Calculated properties

aqueous [Sc(C$_2$H$_7$O$_7$P$_2$)(H$_2$O)$_6$]²⁺ ion, square antiprismatic, singlet, ligand bound by 2 phosphoryl O, protonated at alcohol O and phosphoryl O ×3; ligand, in any protonation state: 1-hydroxyethane-1,1-diphosphonate by ωB97M-V/SMD//B3LYP-D4 with no outer waters -> minimum Wiberg bond index between Sc and the ligand's phosphoryl O 0.38, max. Wiberg bond order Sc···O (ligand phosphoryl) 0.45, Sc–O$_w$ Wiberg bond index (min) 0.28, largest Sc–water Wiberg bond order 0.32